Formula & Symmetry & System & Theory & Remark & Result \\
\hline
rhombohedral yttrium oxyfluoride & R$\bar{3}$m, rhombohedral & yttrium-site tin & DD-RSH-CAM & - & Sn–O nearest-neighbour bond length for charge +1 1.98 Å; displacement of Sn from the lattice site in charge state +1 0.19 Å; Sn–O nearest-neighbour bond length for charge -1 2.13 Å; displacement of Sn from the lattice site in charge state -1 0.14 Å \\
ferroelectric lithium tantalate & R3c, rhombohedral & lithium-site tin & r²SCAN & - & Sn–O nearest-neighbour bond length for charge +3 2.01 Å; displacement of Sn from the lattice site in charge state +3 0.05 Å; Sn–O nearest-neighbour bond length for charge +1 2.26 Å; displacement of Sn from the lattice site in charge state +1 0.33 Å \\
wurtzite zinc oxide & P6$_{3}$mc, hexagonal & zinc-site tin & r²SCAN & - & Sn–O nearest-neighbour bond length for charge +2 1.96 Å; displacement of Sn from the lattice site in charge state +2 0.02 Å \\
B-Ta2O5 & C2/c & Sn on Ta's site & HSE & this charge state isn't settled & Sn–O nearest-neighbour bond length for charge +1 1.93 Å; displacement of Sn from the lattice site in charge state +1 0.24 Å; Sn–O nearest-neighbour bond length for charge 0 1.99 Å; displacement of Sn from the lattice site in charge state 0 0.16 Å; Sn–O nearest-neighbour bond length for charge -1 1.97 Å; displacement of Sn from the lattice site in charge state -1 0.06 Å \\